compound & symmetry & theory & result \\
\hline
CsClO4 (cesium perchlorate) & #141 & HSE06 hybrid DFT & calculated energy band gap 7.70 eV \\
Ge2Ir2K & #139 & r2SCAN meta-GGA & density 9.60 g/cm3; decomposition energy (negative if stable) 2 meV atom⁻¹; cohesive energy of the solid 4.92 eV atom⁻¹; total DOS at the Fermi energy 0.41 per eV per atom \\
Br6C16PdRb4 & #8 & r2SCAN+rVV10 & average volume per atom 19.4 Å³ per atom \\
Hg2Os2O7 & Fd-3m & r2SCAN meta-GGA & magnetization M 0.00 μB/atom \\
Ba3H11Li4Rb2 & #139 & DFT (PBE) & average volume per atom 16.9 Å³ per atom \\
CsAgSe & I4/m & HSE06 hybrid DFT & average volume per atom 46.1 Å³ per atom \\
PbSiF6 (lead hexafluorosilicate) & #166 & DFT (PBE) & density 5.67 g/cm3; decomposition energy (negative if stable) -13 meV atom⁻¹; cohesive energy of the solid 4.68 eV atom⁻¹ \\
CoPa2O6 & C2/c & r2SCAN+U & formation energy per atom -3.37 eV atom⁻¹ \\
HScTe & #187 & r2SCAN+rVV10 & magnetization M 0.00 μB/atom \\
F6FeMo & #148 & r2SCAN+rVV10 & maximum magnetic moment on an individual atom 3.86 Bohr magnetons; μ0M 0.23 T \\
B4Ga2Os9W5 & #65 & r2SCAN meta-GGA & density 18.29 g/cm3; decomposition energy (negative if stable) 89 meV atom⁻¹; cohesive energy of the solid 7.28 eV atom⁻¹; total DOS at the Fermi energy 0.31 per eV per atom \\
AlCdInTe4 & #82 & r2SCAN meta-GGA & ion-clamped dielectric constant (r²SCAN) 7.87 \\
LiCuS & P4/nmm & r2SCAN+rVV10 & average volume per atom 13.8 Å³ per atom \\
F2HgSr & #166 & HSE06 hybrid DFT & formation energy per atom -2.89 eV atom⁻¹ \\
K4PdSn4 & #216 & DFT (PBE) & average volume per atom 33.6 Å³ per atom \\
F6LuRbYb & #156 & r2SCAN meta-GGA & average volume per atom 16.1 Å³ per atom \\